At the HSE06-D3(BJ)//r2SCAN+rVV10 level, the reaction O-H* + Mo(cht)(CO)3 → O-Mo(CO)3(cht·H)* (Mo(cht)(CO)3 = tricarbonyl(cycloheptatriene)molybdenum) at a full inhibitor layer of butylphosphonic acid (bound by BuPO3H2 + OH* → PC4H10O3* + H2O; 3.4 per nm²) on a-SiO2 (4.1 OH/nm²) (1.45 nm² cell) (remark: not checked against measurements; an unconfirmed saddle; one patch of a glass that a learned potential made; the slab has a lower form) shows a transition-state energy (relative to the separated reactants) of 2.30 eV, an activation barrier (from the adsorbed state) of 3.08 eV and a shift of the transition-state energy by the inhibitor (inhibited less uninhibited surface, each at its best site) of 2.33 eV. According to r2SCAN+rVV10, the reaction O-[C3H9Si]* + AlMe3 → O-AlMe2* + [C3H9Si]Me (AlMe3 = trimethylaluminium) at a full inhibitor layer of (dimethylamino)trimethylsilane (bound by SiMe3(NMe2) + H* → SiC3H9* + C2H7N; 2.7 per nm²) on amorphous Al2O3 with 7.2 OH per nm² (1.11 nm² cell) (remark: not checked against measurements; one patch of a glass that a learned potential made; the slab has a lower form) has a transition-state energy (relative to the separated reactants) of 0.51 eV, an activation barrier (from the adsorbed state) of 1.41 eV, a reaction energy (from the separated reactants to the adsorbed products) of -0.58 eV and a reaction energy (from the separated reactants to the separated products) of -0.02 eV. According to rev-vdW-DF2//r2SCAN+rVV10, the reaction [C5H7O2]* + Ru(dmbd)(CO)3 → [C5H7O2]Ru(dmbd)(CO)2* + CO (Ru(dmbd)(CO)3 = tricarbonyl(2,3-dimethylbutadiene)ruthenium) at a full inhibitor layer of acetylacetone (enol) (bound by Hacac + NH2* → C5H7O2* + NH3; 3.4 per nm²) on a-Si3N4 with 4.3 NH2/nm² and 4.3 NH/nm² (1.16 nm² cell) (remark: not checked against measurements; an unconfirmed saddle; its edge-sharing tetrahedra may be unusually reactive; one patch of a glass that a learned potential made; the slab has a lower form) has a transition-state energy (relative to the separated reactants) of 1.06 eV and an activation barrier (from the adsorbed state) of 1.58 eV. According to optB88-vdW//r2SCAN+rVV10, the reaction Ru(EtCp)2 → C14H17Ru* + H* (by C-H scission; Ru(EtCp)2 = bis(ethylcyclopentadienyl)ruthenium) at a full inhibitor layer of 1,3-dimethylimidazol-2-ylidene (bound by IMe → C5H7N2* + ½ H2; 3.8 per nm²), less one molecule per cell, on bare Ru(0001) (1.57 nm² cell) (remark: not checked against measurements) has a transition-state energy (relative to the separated reactants) of 0.19 eV, an activation barrier (from the adsorbed state) of 1.38 eV, a shift of the transition-state energy by the inhibitor (inhibited less uninhibited surface, each at its best site) of 1.86 eV and a reaction energy (from the separated reactants to the adsorbed products) of -0.40 eV. According to optB88-vdW//r2SCAN+rVV10, the reaction HfCp(NMe2)3 → C11H22HfN3* + H* (by C-H scission; HfCp(NMe2)3 = (cyclopentadienyl)tris(dimethylamido)hafnium) at a full inhibitor layer of trimethoxy(phenyl)silane (bound by SiPh(OMe)3 → SiC9H13O3* + ½ H2; 1.3 per nm²), less one molecule per cell, on pristine W(110) (1.48 nm² cell) (remark: not checked against measurements; an unconfirmed saddle) has a transition-state energy (relative to the separated reactants) of -1.02 eV, an activation barrier (from the adsorbed state) of 0.56 eV and a shift of the transition-state energy by the inhibitor (inhibited less uninhibited surface, each at its best site) of 1.50 eV.